Calculated properties

formula & space group & functional & net magnetic moment [μB per atom] \\
\hline
rhombohedral CaNi$_{3}$Si$_{7}$ & R-3c & GGA-PBE & 0.00 \\